* rhombohedral NaLi4NBr2 in R-3m, (11-20) surface, t_film = 3.8 Å: r²SCAN+D3(BJ)-ATM electron affinity 1.8 eV
* rhombohedral ordered Ga0.75Al0.25As0.75Sb0.25 in R3m, (11-20) surface, t_film = 10.2 Å: PBEsol+D3(BJ) electron affinity 4.1 eV
* monoclinic SrLa2SnO6 (strontium lanthanum tin oxide) in P21/c, (001) surface, t_film = 12.0 Å: DFT (r2SCAN) electron affinity 2.7 eV
* orthorhombic La2OSe2 in Cmc21, (110) surface, t_film = 16.1 Å: optPBE-vdW electron affinity 3.7 eV